First-principles data

Mo4V3Nb4 (C2/m) / r2SCAN / Nb 4d partial density of states at the Fermi level per eV per Nb atom 0.73 / V 3d partial density of states at the Fermi level per eV per V atom 1.27 / Mo 4d partial density of states at the Fermi level per eV per Mo atom 0.48
NaCl-type ytterbium(II) selenide / r2SCAN+rVV10 / Yb 5d partial density of states at the Fermi level per eV per Yb atom 0.036 / Yb 4f partial density of states at the Fermi level per eV per Yb atom 0.88 / Se 4p partial density of states at the Fermi level per eV per Se atom 0.030
Cu2Pd9Mn (P4/mmm) / r2SCAN / Mn 3d partial density of states at the Fermi level per eV per Mn atom 0.12 / Pd 4d partial density of states at the Fermi level per eV per Pd atom 0.95 / Cu 3d partial density of states at the Fermi level per eV per Cu atom 0.15
Ga4CuSr (Cmcm) / r2SCAN / Sr 4d partial density of states at the Fermi level per eV per Sr atom 0.27 / Cu 3d partial density of states at the Fermi level per eV per Cu atom 0.082 / Ga 4s partial density of states at the Fermi level per eV per Ga atom 0.073 / Ga 4p partial density of states at the Fermi level per eV per Ga atom 0.23